DFT results

diamond cubic Si in Fd-3m, Zn on Si's site next to interstitial Cu, charge +1, spin 1, about C3v symmetry, nucleus: Si with 1 Zn at 2.27 Å and 3 Si at 2.33 Å, 4.11 Å from the atom with the most spin by PBEsol on HSE06 geometries (remark: the ground state is unsure; probably depends on the cell's size) -> Voronoi atomic spin population ρ 0.018 electrons
4H-silicon carbide, nearest-neighbor N_C–F_C pair, 4H polytype, charge +1, spin 1/2, on the hexagonal site of C and the quasi-cubic site of C, about C1 symmetry, nucleus: Si with 3 C at 1.86 to 1.90 Å, with the most spin by r2SCAN on HSE06 geometries (remark: this charge is never the stable one) -> Voronoi atomic spin population ρ 0.394 electrons
monoclinic HfO2 in P21/c, Al on Hf's site next to F on O's site, charge +1, spin 1/2, on the O site with 3 Hf at a mean 2.08 Å, about C1 symmetry, nucleus: F with 2 Hf at 2.21 Å and 1 Al at 2.35 Å, part of the defect, 2.63 Å from the atom with the most spin by PBEsol on HSE06 geometries (remark: a lower, rearranged state exists) -> Voronoi atomic spin population ρ 0.003 electrons